1. Pd4AgGa in Cmmm: optB88-vdW theoretical electronic band gap 0.00 eV
2. YSc2In2N5 in I4/mmm: DFT-HSE06 theoretical electronic band gap 1.68 eV